Simulation summary

a-SiOCN containing 11 at.% H (Si40O40N18C10H14 cell), reaction Si-N + HCl → Si-Cl + H-N of one molecule with one Si-N bond, at one 1.74 Å bond picked as typical, with the attacked Si bonded to 3 O and 1 N, and the leaving N to 1 H and 2 Si at angles of 107° and 139° to the bond, in the product; r2SCAN+rVV10 (remark: the glass is a bond-switching model; the attacked bond doesn't fully break); attacked-Si Bader charge: 3.16 e; leaving N Bader charge: -1.66 e; Bader charge q of the Cl from the incoming molecule: -0.75 e; q_Bader(transferred H): 0.48 e